DFT results

| Formula | Space group | Case | Method | Result |
|---|---|---|---|---|
| Ga₅InP₃As₃ | Pm | +1% [001] uniaxial strain | GGA-PBEsol | longest distance from Ga to its first shell of neighbours 2.471 Å; mean transverse strain -0.257 % |
| GaAuSSe | Cm | -0.5% isotropic strain within the (001) plane | r²SCAN+D3(BJ) | longest distance from Ga to its first shell of neighbours 2.534 Å; strain normal to the (001) plane 0.730 % |
| Al₂GaSb₂As | Imm2 | +1.5% isotropic strain within the (001) plane | r²SCAN | longest distance from Ga to its first shell of neighbours 2.665 Å; strain normal to the (001) plane -1.409 % |
| GaInScN₃ | Cm | +0.8% isotropic strain within the (100) plane | GGA-PBEsol | longest distance from Ga to its first shell of neighbours 2.032 Å; strain normal to the (100) plane -0.750 % |
| Ga3Al3NP5 | Cm | +2% uniaxial strain along [010] | GGA-PBE | longest distance from Ga to its first shell of neighbours 2.425 Å; mean transverse strain -0.448 % |
| Al₂GaScN₄ | Cm | +1.6% isotropic strain within the (010) plane | GGA-PBE | longest distance from Ga to its first shell of neighbours 2.063 Å; strain normal to the (010) plane -1.015 % |
| Al₂GaInSc₂N₆ | C2 | P = 8 GPa | GGA-PBEsol | longest distance from Ga to its first shell of neighbours 2.263 Å; change in volume -3.398 % |
| Al₂GaP₃ | Cm | +4.5% [001] uniaxial strain | GGA-PBE | longest distance from Ga to its first shell of neighbours 2.467 Å; mean transverse strain -0.725 % |
| GaAlSc₃N₅ | Imm2 | - | GGA-PBE | longest distance from Ga to its first shell of neighbours 2.233 Å |
| AlGaN₂ | Cm | +0.5% [010] uniaxial strain | GGA-PBEsol | longest distance from Ga to its first shell of neighbours 1.963 Å; mean transverse strain -0.124 % |
| In4Ga4As7Sb | Amm2 | -2.4% uniaxial strain along [100] | GGA-PBEsol | longest distance from Ga to its first shell of neighbours 2.589 Å; mean transverse strain 0.628 % |
| GaB₇N₈ | Imm2 | P = 1.5 GPa | r²SCAN+D3(BJ) | longest distance from Ga to its first shell of neighbours 1.653 Å; change in volume -3.747 % |
| Ag6GaBi | Pmm2 | -1.5% biaxial strain in the (001) plane | GGA-PBE | longest distance from Ga to its first shell of neighbours 3.117 Å; strain normal to the (001) plane 1.855 % |
| InGa3As3Bi | Amm2 | at 3 GPa | GGA-PBEsol | longest distance from Ga to its first shell of neighbours 2.654 Å; change in volume -4.604 % |
| beta-AlGaO₃ | - | -1.5% [010] uniaxial strain | GGA-PBE | longest distance from Ga to its first shell of neighbours 2.082 Å; mean transverse strain 0.416 % |
| Pd7Ga3 | C2/m | -1% biaxial strain in the (001) plane | r²SCAN | longest distance from Ga to its first shell of neighbours 2.987 Å; strain normal to the (001) plane 1.227 % |
| AlGa₂Sb₃ | Imm2 | P = 1.5 GPa | GGA-PBE | longest distance from Ga to its first shell of neighbours 2.666 Å; change in volume -2.940 % |
| In₃Ga₂ScN₆ | C2/m | +2% [001] uniaxial strain | r²SCAN | longest distance from Ga to its first shell of neighbours 2.204 Å; mean transverse strain -0.482 % |
| GaCuSe₂ | Pmn2₁ | - | LDA | longest distance from Ga to its first shell of neighbours 2.488 Å |
| Al₃GaAs₄ | Amm2 | +3% [100] uniaxial strain | GGA-PBEsol | longest distance from Ga to its first shell of neighbours 2.484 Å; mean transverse strain -0.765 % |
| Al₂GaInO₆ | Cm | -0.5% isotropic strain within the (001) plane | GGA-PBE | longest distance from Ga to its first shell of neighbours 2.098 Å; strain normal to the (001) plane 0.340 % |
| NbGaS₄ | P2/m | -0.5% isotropic strain within the (100) plane | PBE+D3(BJ) | longest distance from Ga to its first shell of neighbours 2.639 Å; strain normal to the (100) plane 0.255 % |
| In2GaN3 | Cm | +1.2% uniaxial strain along [001] | GGA-PBE | longest distance from Ga to its first shell of neighbours 2.045 Å; mean transverse strain -0.360 % |
| AlGaIn₄N₆ | Cm | -1.2% [100] uniaxial strain | r²SCAN | longest distance from Ga to its first shell of neighbours 1.969 Å; mean transverse strain 0.355 % |